Computed values

We ran optB88-vdW//rev-vdW-DF2 on CH2CH2OH adsorbed on Ir(111) precovered with 1.9 (MeCp) per nm² (1.61 nm² cell) (remark: the same calculation in rev-vdW-DF2 missed its lab check on clean surfaces; the clean surface's cell may differ in width) and found that its change in adsorption energy from the clean surface (positive if weaker) is 0.15 eV. We ran optB88-vdW//rev-vdW-DF2 on AlH3(N(CH3)3) adsorbed on Rh(111) precovered with 2.5 Me-amd per nm² (1.57 nm² cell, Me-amd: N,N'-dimethylacetamidinate) (remark: the same calculation in rev-vdW-DF2 missed its lab check on clean surfaces; it may split as it lands; the clean surface's cell may differ in width) and found that its change in adsorption energy from the clean surface (positive if weaker) is 0.71 eV. When HCO* on O-precovered Ru(0001), 9.8 O nm⁻² (in-plane cell area 1.02 nm²) is calculated with RPBE//rev-vdW-DF2 (remark: the same calculation in rev-vdW-DF2 missed its lab check on clean surfaces; an adsorbed state may be short-lived), the change in adsorption energy from the clean surface (positive if weaker) is 0.68 eV.